Relaxed structures from a DFT study of interstitial O at the As core of the 30° Shockley partial in GaAs (F-43m)

They can include metastable forms and reference structures, such as a clean host or a free molecule. Learned potentials proposed many of the starting structures, and made any amorphous part.

The defect in the dipole's cell (As288Ga288O), relaxed in r2SCAN:
577
Lattice="21.4436 -19.6645 0.9696 20.3312 19.6645 -0.8532 0 0 16.0337" pbc="T T T"
As 12.495 9.404 -0.357
Ga 28.728 10.225 -0.285
As 17.203 6.133 -0.183
As 24.163 6.123 -0.155
Ga 19.525 6.941 -0.151
Ga 26.467 6.937 -0.207
As 19.492 9.394 -0.163
As 26.433 9.389 -0.21
Ga 14.831 10.214 -0.232
Ga 21.808 10.206 -0.158
As 14.854 12.674 -0.206
Ga 17.262 3.682 -0.121
As 21.804 12.66 -0.122
Ga 17.186 13.487 -0.132
Ga 24.114 13.474 -0.149
As 24.13 15.928 -0.075
As 17.248 15.943 -0.047
Ga 19.577 16.777 -0.02
Ga 15.214 0.421 0.058
Ga 26.862 -2.859 0.235
As 12.965 -0.445 0.157
Ga 12.986 -2.907 0.297
As 31.642 -3.587 0.394
Ga 10.731 -6.299 0.477
Ga 31.623 -6.069 0.496
As 10.757 -3.889 0.49
As 8.395 -7.005 0.599
Ga 6.092 -2.909 0.72
Ga 33.997 -2.808 0.861
As 6.121 -0.437 0.851
Ga 3.885 0.439 0.961
As 41.217 -0.423 1.099
Ga 38.929 0.412 1.16
As 4.164 2.886 1.177
Ga 6.498 3.704 1.206
As 34.16 -0.366 1.278
As 6.623 6.154 1.354
Ga 34.487 3.749 1.506
As 34.527 6.191 1.537
Ga 8.977 6.931 1.557
Ga 11.329 10.249 1.622
As 11.417 2.821 1.725
As 32.19 2.995 1.675
As 13.7 6.129 1.728
Ga 29.913 6.997 1.672
As 29.895 9.436 1.695
As 9.573 -0.612 1.777
Ga 13.756 3.677 1.844
Ga 27.687 3.678 1.849
As 27.628 6.134 1.789
Ga 16.031 6.946 1.811
Ga 23.008 6.94 1.85
As 16.005 9.402 1.785
As 22.971 9.392 1.841
Ga 18.33 10.215 1.839
Ga 25.278 10.203 1.804
As 25.266 12.654 1.836
As 18.509 2.856 1.864
As 25.392 2.855 1.907
Ga 20.801 3.676 1.896
As 20.699 6.127 1.857
As 18.339 12.67 1.874
Ga 20.659 13.488 1.893
As 23.224 -0.42 2.044
As 30.043 -0.41 1.954
Ga 25.525 0.402 2.006
As 20.705 15.943 1.977
Ga 23.019 16.773 1.959
As 16.287 -0.411 2.113
Ga 11.759 0.41 2.094
Ga 18.588 0.408 2.062
As 18.721 -16.788 2.207
Ga 21.03 -15.955 2.171
As 21.101 -13.501 2.248
As 21.044 -3.684 2.189
Ga 16.412 -2.862 2.216
Ga 23.357 -2.871 2.19
Ga 16.497 -12.665 2.312
Ga 23.42 -12.682 2.255
As 16.501 -10.215 2.337
As 23.447 -10.226 2.286
Ga 18.81 -9.402 2.29
Ga 25.771 -9.412 2.329
As 18.789 -6.95 2.274
As 25.766 -6.956 2.304
Ga 21.101 -6.136 2.256
As 14.115 -3.69 2.317
As 28.052 -3.68 2.283
Ga 30.373 -2.823 2.32
Ga 14.155 -6.146 2.358
Ga 28.092 -6.135 2.377
Ga 9.551 -3.001 2.421
Ga 32.169 0.655 2.376
As 30.446 -10.258 2.482
Ga 11.879 -9.436 2.47
As 11.863 -6.993 2.501
As 32.793 -6.938 2.536
Ga 7.236 -6.2 2.617
As 7.247 -3.755 2.672
Ga 7.461 0.4 2.736
Ga 35.134 -6.15 2.757
As 35.188 -3.693 2.842
Ga 37.543 -2.89 2.937
As 2.825 -0.426 2.975
Ga 0.54 0.42 3.036
As 37.786 -0.436 3.146
Ga 35.504 0.367 3.243
As 7.636 2.828 3.192
As 35.613 2.856 3.46
Ga 9.948 3.574 3.518
As 10.15 6.054 3.594
Ga 33.38 6.991 3.561
Ga 31.086 3.848 3.689
As 31.053 6.262 3.68
Ga 12.501 6.905 3.71
As 12.491 9.389 3.652
Ga 28.742 10.226 3.719
As 15.116 2.873 3.785
As 28.846 2.86 3.841
Ga 17.391 3.687 3.847
As 17.226 6.139 3.824
Ga 26.473 6.948 3.799
As 19.505 9.405 3.842
As 26.438 9.4 3.798
Ga 14.824 10.217 3.775
Ga 21.819 10.216 3.849
As 14.844 12.681 3.805
As 21.935 2.855 3.93
Ga 24.234 3.671 3.907
As 24.169 6.125 3.853
Ga 19.538 6.953 3.855
As 21.82 12.672 3.884
Ga 17.177 13.488 3.881
Ga 24.132 13.487 3.858
As 24.175 15.946 3.931
Ga 22.069 0.404 4.039
Ga 28.915 0.379 3.979
As 17.23 15.944 3.974
Ga 19.557 16.775 3.995
As 19.774 -0.416 4.061
As 26.629 -0.423 4.055
Ga 15.089 0.439 4.094
As 22.167 -16.782 4.17
Ga 17.572 -15.962 4.23
Ga 24.491 -15.95 4.177
As 17.579 -3.686 4.218
As 24.531 -3.692 4.218
Ga 19.881 -2.867 4.184
As 12.751 -0.392 4.216
As 17.637 -13.503 4.298
As 24.575 -13.496 4.264
Ga 19.946 -12.681 4.262
Ga 26.907 -12.683 4.323
As 19.963 -10.225 4.291
As 26.947 -10.222 4.348
Ga 22.28 -9.409 4.288
As 15.327 -6.957 4.344
As 22.265 -6.955 4.27
Ga 17.632 -6.138 4.28
Ga 24.585 -6.144 4.293
Ga 26.849 -2.867 4.252
Ga 12.945 -2.848 4.309
As 13.051 -10.238 4.44
Ga 15.349 -9.406 4.353
As 29.297 -6.934 4.407
As 31.659 -3.586 4.399
Ga 29.282 -9.407 4.458
Ga 10.675 -6.131 4.492
Ga 31.629 -6.068 4.5
As 10.64 -3.647 4.513
As 8.388 -6.99 4.606
Ga 6.162 -2.908 4.724
As 6.406 -0.444 4.823
Ga 34.038 -2.846 4.853
Ga 4.079 0.413 4.939
Ga 32.255 0.65 4.859
As 41.146 -0.425 5.129
O 12.464 3.108 5.085
Ga 38.859 0.416 5.202
As 4.213 2.871 5.201
As 34.378 -0.432 5.274
Ga 6.549 3.68 5.257
As 6.635 6.139 5.36
Ga 34.509 3.754 5.484
As 34.535 6.195 5.544
Ga 8.977 6.928 5.548
As 10.884 2.588 5.644
As 32.228 2.975 5.638
Ga 11.328 10.252 5.623
As 13.737 6.169 5.748
Ga 29.907 7.006 5.71
As 29.892 9.443 5.716
Ga 14.041 3.745 5.764
Ga 27.678 3.682 5.827
As 27.623 6.138 5.798
Ga 16.057 6.978 5.813
As 16.022 9.424 5.788
Ga 18.345 10.226 5.844
Ga 25.271 10.19 5.814
As 30.244 -0.353 5.947
As 18.474 2.863 5.917
As 25.384 2.855 5.919
Ga 20.778 3.673 5.931
As 20.696 6.125 5.868
Ga 23.005 6.934 5.857
As 22.964 9.385 5.85
As 25.25 12.637 5.851
As 18.35 12.677 5.879
Ga 20.668 13.493 5.897
Ga 18.608 0.413 6.041
Ga 25.486 0.401 6.046
As 20.715 15.947 5.976
Ga 23.03 16.781 5.955
As 16.315 -0.419 6.063
As 23.196 -0.423 6.073
As 18.707 -16.786 6.22
Ga 21.021 -15.954 6.186
As 21.041 -3.686 6.204
Ga 16.413 -2.871 6.212
Ga 23.352 -2.872 6.203
As 21.096 -13.498 6.26
Ga 16.502 -12.663 6.318
Ga 23.416 -12.675 6.268
As 16.503 -10.213 6.349
As 23.448 -10.22 6.296
Ga 18.811 -9.402 6.302
Ga 25.774 -9.406 6.34
As 18.787 -6.95 6.288
As 25.774 -6.948 6.312
Ga 14.16 -6.153 6.349
Ga 21.099 -6.138 6.268
As 14.117 -3.699 6.289
As 28.075 -3.66 6.287
Ga 30.401 -2.786 6.318
Ga 11.508 0.274 6.287
Ga 11.878 -9.441 6.443
As 11.866 -6.999 6.441
Ga 28.104 -6.122 6.383
As 30.448 -10.261 6.489
As 32.789 -6.936 6.546
Ga 7.218 -6.234 6.636
Ga 9.495 -3.061 6.644
As 7.198 -3.801 6.719
Ga 35.129 -6.148 6.776
As 35.173 -3.689 6.878
As 2.863 -0.417 6.917
Ga 37.523 -2.878 6.958
Ga 0.573 0.421 6.992
Ga 7.322 0.426 6.962
As 37.702 -0.418 7.202
As 9.446 -0.691 7.308
Ga 35.407 0.444 7.334
As 7.715 2.848 7.284
As 35.597 2.902 7.48
As 10.167 6.099 7.598
Ga 33.373 6.996 7.567
Ga 10.102 3.634 7.684
Ga 31.087 3.729 7.674
As 31.072 6.181 7.677
Ga 12.514 6.941 7.716
As 12.498 9.412 7.657
Ga 28.726 10.221 7.733
As 28.817 2.883 7.839
As 17.215 6.139 7.835
Ga 26.465 6.935 7.812
As 26.43 9.385 7.809
Ga 14.836 10.219 7.783
As 14.857 12.679 7.811
Ga 29.002 0.439 7.911
As 14.987 2.855 7.874
As 21.931 2.851 7.949
Ga 17.296 3.687 7.906
Ga 24.233 3.67 7.92
As 24.16 6.121 7.865
Ga 19.534 6.945 7.867
As 19.497 9.398 7.854
Ga 21.812 10.208 7.86
As 21.806 12.662 7.896
Ga 17.188 13.49 7.885
Ga 24.114 13.474 7.869
As 24.131 15.928 7.946
As 26.702 -0.411 8.032
As 17.249 15.945 7.971
Ga 19.579 16.779 7.999
As 19.73 -0.415 8.082
Ga 15.209 0.412 8.061
Ga 22.033 0.399 8.062
As 22.176 -16.783 8.173
Ga 17.573 -15.956 8.246
Ga 24.5 -15.954 8.184
As 17.562 -3.683 8.23
As 24.542 -3.685 8.224
Ga 19.868 -2.866 8.194
As 12.947 -0.445 8.157
As 17.636 -13.499 8.31
As 24.58 -13.499 8.266
Ga 19.946 -12.679 8.274
Ga 26.915 -12.694 8.331
As 19.967 -10.223 8.301
Ga 22.283 -9.407 8.298
As 22.271 -6.953 8.278
Ga 17.619 -6.136 8.291
Ga 24.592 -6.139 8.3
Ga 12.983 -2.91 8.31
Ga 26.862 -2.859 8.252
As 13.029 -10.218 8.448
As 26.949 -10.231 8.355
Ga 15.337 -9.407 8.361
As 15.311 -6.954 8.354
As 29.293 -6.938 8.417
As 31.642 -3.588 8.41
Ga 29.282 -9.411 8.465
Ga 10.733 -6.313 8.496
Ga 31.623 -6.07 8.511
As 10.758 -3.906 8.511
As 8.392 -7.011 8.616
Ga 6.093 -2.909 8.744
Ga 33.998 -2.808 8.877
As 6.121 -0.434 8.893
Ga 3.887 0.442 8.99
As 41.218 -0.423 9.117
Ga 38.929 0.413 9.177
As 4.197 2.885 9.222
As 34.16 -0.366 9.294
Ga 6.554 3.685 9.287
As 6.637 6.143 9.379
Ga 34.487 3.749 9.521
As 34.526 6.191 9.553
Ga 8.985 6.933 9.573
Ga 11.33 10.255 9.635
As 11.431 2.813 9.706
As 32.19 2.995 9.69
As 13.699 6.135 9.747
Ga 29.912 6.994 9.689
As 29.894 9.433 9.713
As 9.568 -0.641 9.818
Ga 13.751 3.683 9.819
As 27.627 6.132 9.808
Ga 16.03 6.948 9.823
As 16.005 9.404 9.801
Ga 25.275 10.198 9.822
As 18.453 2.858 9.931
As 25.391 2.854 9.928
Ga 20.763 3.671 9.939
Ga 27.687 3.676 9.867
As 20.691 6.124 9.88
Ga 23.002 6.935 9.87
As 22.966 9.388 9.86
Ga 18.331 10.214 9.855
As 25.263 12.649 9.854
As 18.34 12.67 9.892
Ga 20.659 13.487 9.911
As 30.044 -0.411 9.97
Ga 25.524 0.401 10.025
As 20.705 15.942 9.995
Ga 23.019 16.773 9.978
As 16.27 -0.414 10.126
As 23.223 -0.421 10.064
Ga 11.751 0.394 10.1
Ga 18.573 0.408 10.082
As 18.721 -16.788 10.225
Ga 21.03 -15.956 10.193
As 21.044 -3.684 10.206
Ga 16.407 -2.866 10.235
Ga 23.357 -2.871 10.207
As 21.101 -13.501 10.267
Ga 16.496 -12.665 10.328
Ga 23.421 -12.682 10.276
As 23.447 -10.227 10.304
Ga 18.809 -9.402 10.307
Ga 25.772 -9.414 10.347
As 25.767 -6.957 10.321
As 18.788 -6.95 10.291
Ga 21.1 -6.136 10.272
As 14.113 -3.7 10.328
As 28.053 -3.681 10.299
Ga 30.373 -2.824 10.336
As 16.5 -10.215 10.353
Ga 14.155 -6.155 10.372
Ga 28.093 -6.136 10.393
Ga 9.554 -3.027 10.447
Ga 32.169 0.655 10.392
As 30.449 -10.257 10.5
Ga 11.879 -9.444 10.488
As 11.863 -7.002 10.521
As 32.793 -6.934 10.552
Ga 7.233 -6.207 10.636
As 7.246 -3.764 10.693
Ga 35.135 -6.149 10.774
Ga 7.48 0.408 10.777
As 35.188 -3.692 10.859
Ga 37.543 -2.889 10.954
As 2.82 -0.426 10.998
Ga 0.538 0.421 11.055
As 37.785 -0.436 11.162
Ga 35.503 0.366 11.259
As 7.791 2.826 11.268
As 35.61 2.856 11.475
Ga 10.168 3.59 11.633
As 10.164 6.074 11.612
Ga 33.381 6.99 11.579
Ga 31.089 3.847 11.705
As 31.054 6.261 11.697
Ga 12.495 6.932 11.724
As 12.495 9.406 11.668
Ga 28.74 10.221 11.738
As 17.196 6.125 11.845
Ga 26.471 6.946 11.817
As 26.436 9.397 11.816
Ga 14.829 10.22 11.794
As 14.846 12.682 11.823
As 14.929 2.855 11.865
As 28.85 2.858 11.856
Ga 17.259 3.671 11.908
Ga 24.229 3.669 11.925
As 24.167 6.123 11.871
Ga 19.519 6.938 11.875
As 19.493 9.393 11.861
Ga 21.811 10.209 11.868
As 21.816 12.665 11.902
Ga 17.178 13.488 11.899
Ga 24.13 13.484 11.876
As 24.177 15.944 11.949
Ga 28.917 0.377 11.995
As 21.928 2.852 11.951
As 17.229 15.943 11.991
Ga 19.555 16.774 12.012
As 19.765 -0.417 12.077
As 26.631 -0.425 12.071
Ga 15.054 0.41 12.104
Ga 22.062 0.401 12.056
As 22.171 -16.782 12.19
Ga 17.567 -15.961 12.245
Ga 24.498 -15.951 12.203
As 17.576 -3.687 12.236
As 24.532 -3.693 12.234
Ga 19.879 -2.868 12.201
As 12.727 -0.432 12.222
As 17.635 -13.502 12.315
As 24.58 -13.496 12.282
Ga 19.944 -12.68 12.279
Ga 26.915 -12.684 12.343
As 19.962 -10.224 12.307
Ga 22.278 -9.408 12.303
As 22.265 -6.955 12.285
Ga 17.63 -6.139 12.297
Ga 24.585 -6.144 12.308
Ga 12.938 -2.881 12.323
Ga 26.85 -2.868 12.268
As 26.949 -10.223 12.364
Ga 15.349 -9.407 12.37
As 15.327 -6.959 12.361
As 29.298 -6.934 12.425
As 31.659 -3.585 12.416
As 13.052 -10.24 12.459
Ga 29.284 -9.407 12.477
Ga 10.673 -6.146 12.514
Ga 31.629 -6.067 12.518
As 10.638 -3.668 12.535
As 8.385 -6.996 12.624
Ga 6.164 -2.905 12.744
As 6.403 -0.44 12.844
Ga 34.038 -2.846 12.871
Ga 32.255 0.65 12.876
Ga 4.079 0.417 12.957
As 41.141 -0.426 13.145
Ga 38.856 0.416 13.219
As 4.24 2.875 13.215
As 34.378 -0.432 13.291
Ga 6.592 3.677 13.268
As 6.644 6.139 13.377
Ga 34.509 3.753 13.502
As 34.535 6.194 13.562
Ga 8.985 6.929 13.577
Ga 11.329 10.255 13.645
As 11.382 2.788 13.741
As 32.229 2.974 13.655
Ga 29.908 7.005 13.727
As 29.893 9.442 13.733
Ga 13.726 3.648 13.84
Ga 27.683 3.682 13.841
As 13.679 6.112 13.757
As 27.625 6.138 13.815
Ga 16.012 6.935 13.833
As 15.999 9.394 13.808
Ga 25.273 10.196 13.831
As 18.441 2.858 13.93
As 25.392 2.853 13.929
Ga 20.755 3.671 13.941
As 20.689 6.123 13.885
Ga 23.001 6.933 13.874
As 22.964 9.386 13.867
Ga 18.327 10.206 13.862
As 25.258 12.645 13.868
As 18.341 12.663 13.896
Ga 20.661 13.485 13.914
As 30.245 -0.353 13.964
As 20.711 15.941 13.991
Ga 23.026 16.778 13.968
As 16.3 -0.417 14.079
As 23.197 -0.426 14.087
Ga 18.594 0.408 14.056
Ga 25.487 0.399 14.061
As 18.701 -16.785 14.235
Ga 21.011 -15.952 14.197
As 21.041 -3.688 14.219
Ga 16.41 -2.869 14.229
Ga 23.353 -2.875 14.218
As 21.095 -13.497 14.274
Ga 16.502 -12.662 14.335
Ga 23.415 -12.671 14.282
As 23.447 -10.217 14.31
Ga 18.81 -9.402 14.318
As 18.787 -6.95 14.305
As 25.774 -6.945 14.328
Ga 21.099 -6.139 14.284
As 14.117 -3.702 14.31
As 28.076 -3.66 14.304
Ga 30.402 -2.786 14.335
Ga 11.623 0.388 14.3
As 16.502 -10.212 14.367
Ga 25.773 -9.402 14.354
Ga 14.161 -6.155 14.368
Ga 28.104 -6.121 14.4
As 30.451 -10.259 14.507
Ga 11.879 -9.443 14.463
As 11.867 -7.002 14.462
As 32.789 -6.934 14.564
Ga 7.229 -6.216 14.653
As 7.223 -3.776 14.735
Ga 9.52 -3.005 14.656
Ga 35.129 -6.148 14.794
As 35.172 -3.689 14.895
As 2.856 -0.42 14.928
Ga 37.522 -2.878 14.975
Ga 0.568 0.421 15.006
Ga 7.342 0.438 14.969
As 37.701 -0.418 15.219
As 9.51 -0.609 15.283
As 7.75 2.858 15.297
Ga 35.407 0.444 15.351
As 35.595 2.902 15.498
As 10.153 6.08 15.626
Ga 33.373 6.996 15.586
Ga 10.154 3.6 15.671
Ga 31.089 3.728 15.692
As 31.073 6.181 15.695
Ga 12.49 6.93 15.733
Ga 29.002 0.439 15.928
As 21.946 2.849 15.942
As 14.94 2.858 15.885
As 28.819 2.884 15.855
Ga 24.243 3.671 15.925
As 26.703 -0.411 16.047
As 19.732 -0.418 16.091
Ga 22.034 0.397 16.073
As 22.167 -16.782 16.178
Ga 24.486 -15.949 16.177
As 17.563 -3.683 16.245
As 24.542 -3.684 16.24
Ga 19.869 -2.868 16.208
Ga 17.571 -15.956 16.263
As 17.635 -13.498 16.327
As 24.579 -13.495 16.277
Ga 19.945 -12.679 16.289
Ga 26.913 -12.684 16.339
As 19.967 -10.223 16.317
Ga 22.282 -9.406 16.314
As 22.271 -6.952 16.294
Ga 17.619 -6.136 16.307
Ga 24.592 -6.139 16.316
As 26.947 -10.223 16.367
Ga 15.337 -9.405 16.38
As 15.312 -6.952 16.374
As 29.294 -6.936 16.434
As 13.03 -10.218 16.467
Ga 29.282 -9.409 16.482
